Simulation summary

In-Ga-Zn oxide (amorphous, 1:1:4 metal atomic ratio), H atom (neighbours Zn at 1.69 Å (which has 3 O), Zn at 1.77 Å (3 O), In at 2.34 Å (4 O); nearest O at 2.73 and 2.75 Å) at an O vacancy holding one H (charge +1; as H on metal; the missing O was bonded to 1 In and 3 Zn; nearest metals Zn at 1.7 Å, Zn at 1.9 Å, In at 2.2 Å, Zn at 2.5 Å and Ga at 3.6 Å)
functional: LAK on r²SCAN geometries
remark: such values missed their lab check, which had only other elements; a learned potential made the glass
NQCC C_Q for ²H: -0.041 MHz
asymmetry parameter of the nuclear quadrupole interaction: 0.87

Ge dangling-bond defect of the Ge_2O≡Ge type near the interface of Al$_{2}$O$_{3}$ on Ge(001), 0.3 Å into the Ge from interface 2, the lower (001) face of Ge against Al2O3, total charge 0, reaction: Ge• + H2O → Ge-OH + H
functional: r²SCAN+rVV10
remark: one path at one site in one model; the bonds that change differ from those named; the released atom ends up bonded, not free; not checked against measurements
energy of the reaction-path end point relative to the neutral dangling bond and H$_{2}$O at infinite separation: -0.34 eV

the aqueous cleavage of the Ga-O bond of Ga(OH)2(H2O)-OGa(OH)2(H2O) (a cluster model of Ga2O3) by acid hydrolysis with H3O⁺, 3 further explicit waters, etchant at 1 mol/L, hydrolysis
functional: ωB97M-V/C-PCM//B3LYP-D4
remark: this method missed its lab check; includes the metal's uptake of water; the metal may hold too few waters; forms with a further bridge, which can be much lower, were left out
Gibbs energy change ΔG for forming the prereaction complex from the separated reactants at 25 °C: -14.6 kJ mol⁻¹
activation free energy ΔG‡ for breaking the Ga-O bond at 25 °C (referenced to infinitely separated reactants): 15.4 kJ mol⁻¹
Gibbs free energy change from the separated reactants to the product complex at 25 °C: 0.5 kJ mol⁻¹

Pb_W in free-standing monolayer 2H-WS$_{2}$
functional: HSE06
remark: the same atoms are lower as another defect; a lower bound, as the guest's own compounds aren't counted; not checked against measurements
formation energy in charge state 0, W-rich conditions, with Pb in equilibrium with fcc Pb: 7.41 eV
formation energy in charge state 0, S-rich conditions, with Pb in equilibrium with fcc Pb: 4.66 eV

perovskite PrAlO3, stress-free, space group R-3c, pseudocubic axes a ≤ b ≤ c
functional: r²SCAN+rVV10
remark: not checked against measurements
average cation–anion–cation bond angle between linked octahedra: 166.9 deg
largest cell-angle deviation Δθ$_{max}$ from 90°: 0.3 deg

gaseous NiOF⁺, quintet, cation of: fluorooxonickel
functional: ωB97X-D3(BJ)
remark: a ground state's spin is unsure
Hirshfeld charge on Ni: 0.92 e
Hirshfeld charge on O: 0.23 e
Hirshfeld charge on F: -0.16 e
unpaired spin population on nickel from Hirshfeld analysis: 1.90
unpaired spin population on oxygen from Hirshfeld analysis: 1.81
unpaired spin population on fluorine from Hirshfeld analysis: 0.29

gaseous SiH3I⁻, doublet, anion of: iodosilane
functional: ωB97X-D3(BJ)
highest Hirshfeld-partitioned spin population at a single H center: 0.09
unpaired spin population on iodine from Hirshfeld analysis: 0.27

2H-AlN, missing Al atom next to Al-site B, charge -2, spin 1/2, about C1 symmetry, nucleus: Al with 4 N at 1.87 to 1.92 Å, 4.29 Å from the atom with the most spin
functional: DD-PBE0 on HSE06 geometries
remark: the isotropic part lacks core polarization
isotropic ²⁷Al HFCC: 15.7 MHz
²⁷Al anisotropic hyperfine constant b (A∥ = a + 2b): 2.55 MHz

hydroxylated MgO(111), with 13.1 bridging OH per nm², band of the O-H stretch of OH bonded to three Mg (12 modes per cell), cell area 0.9 nm²
functional: r²SCAN+rVV10
remark: such values missed their lab check in r2SCAN+rVV10
ω$_{harm}$ (intensity-weighted mean): 3906 cm^-1
ν$_{anh}$ (Morse estimate): 3718 cm^-1
harmonic wavenumber ν̃ of the deuterated analogue (D instead of H): 2844 cm^-1

CH$_{3}$C(O)CHC(CH$_{2}$)O(ads) on CoSi$_{2}$(111) with Si termination
functional: r²SCAN+rVV10//rev-vdW-DF2
remark: the same calculation in rev-vdW-DF2 missed its lab check
formation energy taking CH$_{4}$(g), H$_{2}$O(g) and H$_{2}$(g) as reference states: 4.84 eV

RuAl [Pm-3m], free-standing 0.78 nm thick (111) film, 9 atomic layers, both faces Al-terminated, with 6.5 F atoms/nm² adsorbed in an ordered layer on the top face
functional: r2SCAN
density of states at the Fermi energy per conductor atom: 0.538 states/(eV atom)

homogeneous gas reaction in which MoCl$_{5}$ and Si$_{2}$H$_{6}$ swap ligands to yield MoHCl$_{4}$ and SiH$_{3}$SiH$_{2}$Cl
functional: PBE0-D3(BJ)//ωB97X-D3(BJ)
remark: not checked against measurements
ΔH$_{rxn}$ at 298 K: -27.8 kJ mol⁻¹

the reaction Ir(C2H4)2(Cp)* + H* → Ir(C2H4)2* + CpH* on Ir(211)
functional: RPBE//rev-vdW-DF2
remark: this method puts whole depositions too far uphill
ΔE$_{r}$ (each adsorbed species calculated separately): -2.32 eV

W(NtBu)2(NMe2)2 adsorbed on bare C54-TiSi2(001), coverage 0.64 × 10¹⁴ cm⁻², molecular state
functional: rev-vdW-DF2
remark: not checked against measurements; partly dissociated, with a bond stretched by over 18%; the thin slab distorts; the surface is metastable, as it has a lower form; a bond of the surface opens
ΔE$_{ads}$ (negative means binding): -3.29 eV

Cl at the Σ27 (115)[1-10] symmetric tilt grain boundary in fcc Cu, one solute atom per 1.00 nm²
functional: r2SCAN
remark: not checked against measurements
ΔE$_{seg}$,FS from substitutional bulk Cu, minimum-energy site on either fracture surface, negative if bound: -4.16 eV

gas-phase reaction VCl3(OH) → VCl3 + OH
functional: a collision-limit estimate on PBE0-D3(BJ)
remark: not checked against measurements
upper-bound log10 k(p→∞) at 200 °C, with k in s⁻¹: -19.9
upper-bound log10 k(p→∞) at 300 °C, with k in s⁻¹: -13.4
upper-bound log10 k(p→∞) at 400 °C, with k in s⁻¹: -8.9

monoclinic HfO$_{2}$, Hf-site Li
functional: r2SCAN
remark: this charge state isn't settled
nearest-neighbour distance d$_{NN}$ of Li (neighbour: O), charge +1: 1.91 Å
displacement of Li from the lattice site in charge state +1: 0.80 Å
nearest-neighbour distance d$_{NN}$ of Li (neighbour: O), charge -2: 1.96 Å
displacement of Li from the lattice site in charge state -2: 0.29 Å

aqueous cleavage of the Ge-H bond of GeH(GeH3)2-H (a cluster model of germanium) by OH⁻ with N(CH3)4⁺, direct mechanism with no adduct intermediate, 3 additional explicit waters, preformed etchant complex at 1 mol/L
functional: r²SCAN-D4/SMD//B3LYP-D4
remark: this method missed its lab check; rough, as its top isn't a saddle; ωB97M-V's barriers for Ge and SiGe are far above those from measured etch rates
Gibbs free energy barrier at 25 °C (largest rise from the reactants or any preceding minimum): 116.7 kJ mol⁻¹
base-10 logarithm of the per-bond Eyring rate in s⁻¹ at 25 °C and a pre-associated etchant concentration of 1 mol L⁻¹: -7.6

intermediate in the aqueous cleavage of the Si-C bond of Si(OH)3-CH(SiH3)2 (a cluster model of SiC or SiCO) by water, 3 further explicit waters, in pure water, associative path; at this point: adduct
functional: B3LYP-D4/C-PCM
distance between the central Si and the leaving C: 1.899 Å

gas-phase reaction MoI3 → MoI2 + I
functional: a collision-limit estimate on CCSD(T)//PBE0-D3(BJ)
remark: not checked against measurements
upper-bound log10 k(p→∞) at 200 °C, with k in s⁻¹: -10.9
upper-bound log10 k(p→∞) at 300 °C, with k in s⁻¹: -6.0
upper-bound log10 k(p→∞) at 400 °C, with k in s⁻¹: -2.6

h-BN-like GaN with 16.7% Y substitution on the cation sublattice, layers constrained to be planar, Ga$_{40}$Y$_{8}$N$_{48}$ SQS supercell, one configuration, coherent with wurtzite (0001) at -3% biaxial strain
functional: LDA
remark: not checked against measurements
lattice parameter a: 3.159 Å
unit-cell parameter c: 5.712 Å

gas-phase ion-pair formation e⁻ + Zr(NMe2)(OH)2 → Zr(NMe2)(OH)⁺ + OH⁻ + e⁻
functional: ωB97M-V//ωB97X-D3(BJ)
remark: not checked against measurements
minimum energy thermochemically required for the reaction at 0 K: 9.64 eV

gaseous GaH2Et
functional: PBE0-D3(BJ)
total dipole moment: 0.79 D
energy of the highest occupied molecular orbital: -7.52 eV
computed E$_{gap}$ (HOMO-LUMO): 6.13 eV
ZPVE: 203.1 kJ mol⁻¹
standard entropy S° at 298 K: 313 J/(mol K)
calculated harmonic wavenumber of the strongest IR absorption band: 1953 cm^-1

gas-phase dissociative electron attachment e⁻ + ZrCl2(OMe)2 → ZrCl2(OMe)⁻ + OCH3
functional: PBE0-D3(BJ)//ωB97X-D3(BJ)
remark: not checked against measurements
minimum energy thermochemically required for the reaction at 0 K: 3.96 eV

α-cristobalite SiO$_{2}$(101) with a single-silanol surface concentration of 4.9 × 10¹⁴ cm⁻², reaction O-AlCl2* + OH → O-AlCl(OH)* + Cl (ligand's substitution by a radical; following O-H* + AlCl3 → O-AlCl2* + HCl; the grafted Al is bonded to one O and one OH of the surface), 1.63 nm² supercell
functional: rev-vdW-DF2//r²SCAN+rVV10
remark: not checked against measurements
reaction energy from separated reactants to separated products: -0.70 eV
ΔE (separated reactants → adsorbed products, before desorption): -1.24 eV
ΔE$_{des}$ (gaseous product): 0.54 eV

Mo(CH3C(CH2)(CH3)N)((CH3)3CN) adsorbed on Mo(110)
functional: rev-vdW-DF2
remark: this method missed its lab check; a ligand is bound by another atom than usual
ΔE$_{f}$ [Mo(s), CH$_{4}$(g), NH$_{3}$(g), H$_{2}$(g) reference]: 2.89 eV

e + Mo(CO)4(OH2) → CO + Mo(CO)3(OH2)+ + 2e (dissociative ionization, gas phase)
functional: B2GP-PLYP-D3(BJ)//ωB97X-D3(BJ)
remark: not checked against measurements
minimum energy thermochemically required for the reaction at 0 K: 9.15 eV

a-InGaO (In:Ga = 1:5), O atom (bonded to 3 Ga; 3.15 Å from the defect) at interstitial H (charge +1; as a hydroxyl; nearest metals Ga at 2.3 Å, Ga at 2.6 Å, Ga at 2.6 Å, Ga at 2.7 Å and Ga at 2.9 Å)
functional: HSE06 on r²SCAN geometries
remark: such values missed their lab check; a learned potential made the glass
¹⁷O quadrupolar coupling constant C_Q: 5.69 MHz

gas-phase ion-pair formation e⁻ + ZrCl(OEt) → ZrCl⁺ + OEt⁻ + e⁻
functional: ωB97M-V//ωB97X-D3(BJ)
remark: not checked against measurements; a ground state's spin is unsure
minimum energy thermochemically required for the reaction at 0 K: 10.14 eV

tetragonal P42/nmc HfO$_{2}$ with Lu and Ta substituting 3.12% and 3.12% of the cations, respectively, cell and ions relaxed to zero stress, single Hf$_{30}$LuTaO$_{64}$ SQS cell
functional: r²SCAN+rVV10
effective coordination number of O: 3.3
d$_{mean}$(O), bond length: 2.132 Å

InGaZnO$_{4}$ with an amorphous structure, O atom (bonded to 1 In and 2 Ga; 2.89 Å from the defect) at interstitial H (charge -1; as H on metal; nearest metals In at 1.9 Å, In at 2.0 Å, Ga at 3.2 Å, Ga at 3.3 Å and Ga at 3.4 Å)
functional: LAK on r²SCAN geometries
remark: such values missed their lab check; a learned potential made the glass; usually not the lowest form at this charge; includes a lasting rearrangement of the glass
¹⁷O quadrupolar coupling constant C_Q: 5.06 MHz

gas-phase dissociative ionization e⁻ + MoO(Me-amd)2 → Mo(Me-amd)2 + O⁺ + 2 e⁻, Me-amd: N,N'-dimethylacetamidinato
functional: r²SCAN-D4//ωB97X-D3(BJ)
remark: not checked against measurements
minimum energy thermochemically required for the reaction at 0 K: 20.76 eV